Simulation summary

Compound, Space group, Case, Method, Remark, Calculated band gap [eV]
Mn4CoPtNi4, P4/m, +3% biaxial strain in the (001) plane, DFT (PBEsol), not the ground state, 0.00
intermetallic TiMnCo6, #123, (001) plane strained biaxially by +0.5%, v2-sregTM, -, 0.00